Simulation summary

[LAK] InGa2SbBi2 [P3m1], neutral Bi-on-In antisite, 24-atom cell, from the pure elements (remark: doubtful: it includes the strain energy of another functional's geometry): energy of formation = 1.66 eV
[PBEsol] SnCu2Ag(100) slab [No. 31], 6.7 Å film: surface energy = 0.96 J m-2
[CHGNet 0.3.0 (machine-learned potential)] β-FeB [Pnma], (010) surface, 8.8 Å film: surface energy = 1.66 J m-2
[PBEsol] ordered Ga0.5Al0.5N [No. 156]: formation enthalpy = -1.07 eV/atom
[revPBE] VMn [Pm-3m], (110) surface, 6.0 Å film (remark: doubtful: it includes the strain energy of another functional's geometry): surface energy = 3.00 J m-2
[PBE+D3(BJ)] ilmenite-type SnMgO3(0001) slab [No. 148], 9.4 Å film: E_vac − E_VBM = 6.12 eV
[PET-OMat-S (machine-learned potential)] Ga6P5N [P31m]: formation enthalpy = -0.37 eV/atom
[WC] Heusler Pd2LiGe(110) slab [No. 225], 10.6 Å film: D(E) averaged from about 0.2 eV below to about 0.2 eV above EF = 0.444 states/eV per atom